Simulation summary

Within SevenNet-l3i5 (machine-learned potential), Ga4P3As (space group Amm2) is found to have a volume of 21.4 Å³ per atom.
Within rev-vdW-DF2, AlB<sub>5</sub>N<sub>3</sub>P<sub>3</sub> (space group #156) is found to have a volume of 9.7 Å³ per atom.
Within r2SCAN, LaPbAlTiO6 (space group F-43m) is found to have a volume of 11.5 Å³ per atom.
Within PBEsol, Hg<sub>2</sub>Cd<sub>4</sub>SeTe<sub>5</sub> (space group #156) (under biaxial strain of -1.2% in the (0001) plane) is found to have a volume of 32.9 Å³ per atom.